Computed values

r2SCAN molecular dynamics run on alumina, recoiling O atom, corundum phase, 190 atoms, 0 K, one run, recoil atom 4-fold coordinated by Al, initial kinetic energy 22.6 eV, directed at ≈3° to [-1010] and 48° to the vector toward a coordinating atom, along a line passing 0.1 Å from the O atom 2.5 Å in front finished: final number of aluminum vacancies (V_Al) = 0.00, final number of oxygen vacancies (V_O) = 1, final count of defect atoms (interstitials + shifted atoms + antisites) = 2, number of same-species replacements = 1, final displacement of the primary knock-on atom = 2.3 Å
r2SCAN molecular dynamics run on AlN (P63mc), recoiling N atom, wurtzite structure, bonded to 4 Al, 192-atom cell at 0 K, kicked along [0.11 0.08 -0.19 -1], 10° from pointing at a bonded neighbour, on a line that passes 0.3 Å from the Al atom 1.9 Å ahead, one trajectory after a recoil of 51.4 eV finished: final number of aluminum vacancies (V_Al) = 0.00, final number of nitrogen vacancies (V_N) = 1, final count of defect atoms (interstitials + shifted atoms + antisites) = 2, number of same-species replacements = 0.00, final displacement of the primary knock-on atom = 3.0 Å